[ωB97M-V/SMD//B3LYP-D4] the first transition state in the aqueous cleavage of the Si-O bond of Si(C2H5)(OH)2-OSiH3 (a cluster model of a low-k film or a silane's monolayer) by acid hydrolysis with H3O⁺, 3 further explicit waters, etchant at 1 mol/L, associative path; at this point: Si-O forms and 2 H transfers: WBI(Si–O_leaving) = 0.47, intrinsic atomic orbital partial charge on the central silicon atom = 1.78 e, IAO atomic charge on the departing O atom = -0.88 e, Si-O Wiberg bond order (forming bond) = 0.32